Calculated properties

FeSnF4 in P21/c
functional: r2SCAN+U
⟨q_Bader⟩(Fe): 1.60 e
⟨q_Bader⟩(Sn): 1.68 e
⟨q_Bader⟩(F): -0.82 e

Mg3SeS2 in Immm
functional: r²SCAN
⟨q_Bader⟩(Mg): 1.70 e
⟨q_Bader⟩(Se): -1.67 e
⟨q_Bader⟩(S): -1.72 e

C11H11NO3 in P-1
functional: r2SCAN+rVV10
⟨q_Bader⟩(C): 0.35 e
⟨q_Bader⟩(H): 0.10 e
⟨q_Bader⟩(O): -1.21 e
⟨q_Bader⟩(N): -1.34 e

FeCoPd2 in Cm
functional: r²SCAN
⟨q_Bader⟩(Fe): 0.60 e
⟨q_Bader⟩(Co): 0.27 e
⟨q_Bader⟩(Pd): -0.43 e

ScGaSi in C2/m
functional: r²SCAN
⟨q_Bader⟩(Sc): 1.43 e
⟨q_Bader⟩(Ga): -0.45 e
⟨q_Bader⟩(Si): -0.98 e

Zr6CoZn2 in P-62m
functional: r²SCAN
⟨q_Bader⟩(Zr): 0.80 e
⟨q_Bader⟩(Co): -1.99 e
⟨q_Bader⟩(Zn): -1.39 e

TiTaGaC in P-6m2
functional: r²SCAN
⟨q_Bader⟩(Ti): 1.51 e
⟨q_Bader⟩(Ta): 1.32 e
⟨q_Bader⟩(Ga): -0.81 e
⟨q_Bader⟩(C): -2.02 e

VFePt3 in C2/c
functional: r²SCAN
⟨q_Bader⟩(V): 1.32 e
⟨q_Bader⟩(Fe): 0.74 e
⟨q_Bader⟩(Pt): -0.69 e

Lu2Pd2Pb in P4/mbm
functional: r²SCAN
⟨q_Bader⟩(Lu): 1.64 e
⟨q_Bader⟩(Pd): -1.33 e
⟨q_Bader⟩(Pb): -0.62 e

NaCl-type dysprosium monoselenide
functional: r²SCAN
⟨q_Bader⟩(Dy): 1.60 e
⟨q_Bader⟩(Se): -1.60 e

Nb12Sn3Te in Pmmm
functional: r²SCAN
⟨q_Bader⟩(Nb): 0.34 e
⟨q_Bader⟩(Sn): -0.96 e
⟨q_Bader⟩(Te): -1.18 e

LiSrLaTeO6 in F-43m
functional: r²SCAN
⟨q_Bader⟩(Li): 0.91 e
⟨q_Bader⟩(Sr): 1.64 e
⟨q_Bader⟩(La): 2.21 e
⟨q_Bader⟩(Te): 3.43 e
⟨q_Bader⟩(O): -1.37 e

C7H20ClO2PSi2 in P-1
functional: r2SCAN+rVV10
⟨q_Bader⟩(H): 0.06 e
⟨q_Bader⟩(Si): 2.91 e
⟨q_Bader⟩(C): -0.98 e
⟨q_Bader⟩(P): 3.40 e
⟨q_Bader⟩(O): -1.49 e
⟨q_Bader⟩(Cl): -0.65 e

monoclinic samarium oxymolybdate
functional: r²SCAN
⟨q_Bader⟩(Sm): 2.24 e
⟨q_Bader⟩(Mo): 2.80 e
⟨q_Bader⟩(O): -1.21 e

BaCa2AgF8 in P-1
functional: r²SCAN
⟨q_Bader⟩(Ag): 1.26 e
⟨q_Bader⟩(Ba): 1.70 e
⟨q_Bader⟩(Ca): 1.71 e
⟨q_Bader⟩(F): -0.80 e

lithium tetraiodogallate (LiGaI4) in P2_1/c
functional: r2SCAN+rVV10
⟨q_Bader⟩(Li): 0.91 e
⟨q_Bader⟩(Ga): 1.05 e
⟨q_Bader⟩(I): -0.49 e

KGeF3 in P2_1/m
functional: r2SCAN+rVV10
⟨q_Bader⟩(K): 0.90 e
⟨q_Bader⟩(Ge): 1.45 e
⟨q_Bader⟩(F): -0.78 e

LaErS3 in Pnma
functional: r²SCAN
⟨q_Bader⟩(La): 1.94 e
⟨q_Bader⟩(Er): 1.97 e
⟨q_Bader⟩(S): -1.30 e

LiTl2YBr6 in P2_1/c
functional: r2SCAN+rVV10
⟨q_Bader⟩(Li): 0.92 e
⟨q_Bader⟩(Tl): 0.71 e
⟨q_Bader⟩(Y): 2.09 e
⟨q_Bader⟩(Br): -0.74 e

HfCu7Al5 in Imm2
functional: r²SCAN
⟨q_Bader⟩(Hf): 1.47 e
⟨q_Bader⟩(Cu): -0.90 e
⟨q_Bader⟩(Al): 0.96 e

Sc2MgZn in P4/mmm
functional: r²SCAN
⟨q_Bader⟩(Sc): 1.22 e
⟨q_Bader⟩(Mg): -0.40 e
⟨q_Bader⟩(Zn): -2.03 e

KAc(NH2)4 in C2/c
functional: r²SCAN
⟨q_Bader⟩(K): 0.84 e
⟨q_Bader⟩(Ac): 2.27 e
⟨q_Bader⟩(N): -1.40 e
⟨q_Bader⟩(H): 0.31 e

Mg2InTi3S8 in R-3m
functional: r²SCAN
⟨q_Bader⟩(Mg): 1.68 e
⟨q_Bader⟩(In): 1.43 e
⟨q_Bader⟩(Ti): 1.76 e
⟨q_Bader⟩(S): -1.26 e

Y2Ni3AgSi4 in P-4m2
functional: r²SCAN
⟨q_Bader⟩(Y): 1.73 e
⟨q_Bader⟩(Ni): -0.82 e
⟨q_Bader⟩(Ag): -0.62 e
⟨q_Bader⟩(Si): -0.09 e

La3Au3Si2 in Cmcm
functional: r²SCAN
⟨q_Bader⟩(La): 1.60 e
⟨q_Bader⟩(Au): -1.27 e
⟨q_Bader⟩(Si): -0.50 e

neodymium iridate (Nd2Ir2O7) in Fd-3m
functional: r²SCAN
⟨q_Bader⟩(Nd): 2.23 e
⟨q_Bader⟩(Ir): 1.78 e
⟨q_Bader⟩(O): -1.15 e

Pd5Cu5Au2 in C2/m
functional: r²SCAN
⟨q_Bader⟩(Pd): -0.16 e
⟨q_Bader⟩(Cu): 0.30 e
⟨q_Bader⟩(Au): -0.35 e

Ca2MoN3 in C2/c
functional: r²SCAN
⟨q_Bader⟩(Ca): 1.48 e
⟨q_Bader⟩(Mo): 1.80 e
⟨q_Bader⟩(N): -1.59 e

SnAsN in P2_1/c
functional: r2SCAN+rVV10
⟨q_Bader⟩(Sn): 0.70 e
⟨q_Bader⟩(As): -0.67 e
⟨q_Bader⟩(N): -0.02 e

RbAsBrF3 in P-1
functional: r²SCAN
⟨q_Bader⟩(Rb): 0.91 e
⟨q_Bader⟩(As): 1.94 e
⟨q_Bader⟩(Br): -0.68 e
⟨q_Bader⟩(F): -0.72 e

CrSb2S6 in C2/m
functional: r2SCAN+rVV10
⟨q_Bader⟩(Cr): 1.41 e
⟨q_Bader⟩(Sb): 1.57 e
⟨q_Bader⟩(S): -0.76 e

Na2PdBr6 in P21/c
functional: r2SCAN+rVV10
⟨q_Bader⟩(Na): 0.89 e
⟨q_Bader⟩(Pd): 0.71 e
⟨q_Bader⟩(Br): -0.41 e